Calculated properties

monoclinic HfO2 in P21/c, In on Hf's site next to interstitial H, charge -1, spin 1/2, about C1 symmetry, nucleus: Hf with 7 O at 2.07 to 2.25 Å, 3.2 Å from the atom with the most spin / HSE06 (remark: hardly checked against measurements for such a metal; this charge is never the stable one; the orbital term is left out, and may be large; the isotropic part lacks core polarization) / principal ¹⁷⁷Hf hyperfine value (smallest in size): -6.75 MHz / principal ¹⁷⁷Hf hyperfine value (middle in size): -22.8 MHz / principal ¹⁷⁷Hf hyperfine value (largest in size): -25.2 MHz
HfZrO4 in Pc, La on Zr's site next to Ta on Hf's site, polar orthorhombic phase, Hf and Zr in alternate (001) planes, charge -1, spin 1/2, about C1 symmetry, nucleus: Hf with 7 O at 2.05 to 2.26 Å, 3.83 Å from the atom with the most spin / HSE06 (remark: hardly checked against measurements for such a metal; the isotropic part lacks core polarization) / principal ¹⁷⁷Hf hyperfine value (smallest in size): 3.15 MHz / principal ¹⁷⁷Hf hyperfine value (middle in size): 3.31 MHz / principal ¹⁷⁷Hf hyperfine value (largest in size): 4.45 MHz